Computed values

1. La5NbN6 in C2/m: DFT (r2SCAN) average atomic basin volume of lanthanum from Bader analysis 19.8 Å^3, average atomic basin volume of niobium from Bader analysis 11.3 Å^3, average atomic basin volume of nitrogen from Bader analysis 14.7 Å^3
2. Ba4GePd3 in Pmm2: DFT (r2SCAN) average atomic basin volume of barium from Bader analysis 30.7 Å^3, average atomic basin volume of palladium from Bader analysis 32.7 Å^3, average atomic basin volume of germanium from Bader analysis 33.4 Å^3